Calculated properties

With DD-PBE0 on HSE06 geometries, we obtain for a complex of a missing O atom and Ga substituting for Zr in monoclinic ZrO2 (charge -2, spin 1/2, on the O site with 3 Zr at a mean 2.09 Å, about C1 symmetry, nucleus: Zr with 6 O at 2.11 to 2.26 Å, with the most spin) (remark: not checked against measurements) a ⁹¹Zr nuclear quadrupole coupling constant (NQCC) of -48.9 MHz.